NiAuZn3 (P2_1/m, no. 11) by HISS+SOC → N(E) within ~0.2 eV of EF 0.203 states/eV per atom
Hf2NbC3 (P-3m1, no. 164) by r²SCAN → heat of formation -1.01 eV atom⁻¹